DFT results

Formula & Space group & Case & Theory & out-of-plane strain ε$_⊥$ for the (0001) orientation [%] \\
\hline
Sb2S2Se & R-3m & -0.75% biaxial strain in the (0001) plane & HSE06+D3 & 0.641 \\
Be$_2$FrBO$_3$F$_2$ & R32, no. 155 & biaxial ε$_∥$ = +2%, (0001) plane & r²SCAN & -2.203 \\
GeSi$_5$C$_5$Sn & P3m1, no. 156 & biaxial ε$_∥$ = +1.6%, (0001) plane & r²SCAN & -0.643 \\
BiAuS$_2$ & R$\bar{3}$m, no. 166 & biaxial ε$_∥$ = -1.5%, (0001) plane & r²SCAN & 1.040 \\
CsKPbF6 & P3m1 & -2% biaxial strain in the (0001) plane & r²SCAN & 2.151 \\
ordered Si$_{0.25}$Ge$_{0.75}$ & R3m, no. 160 & biaxial ε$_∥$ = -1.5%, (0001) plane & r²SCAN & 0.530 \\
ZrS$_2$ & R$\bar{3}$m, no. 166 & biaxial ε$_∥$ = +2%, (0001) plane & r2SCAN+D3(BJ) & -1.087 \\
2H-TaS$_2$ & - & biaxial ε$_∥$ = -3%, (0001) plane & r2SCAN+D3(BJ) & 0.667 \\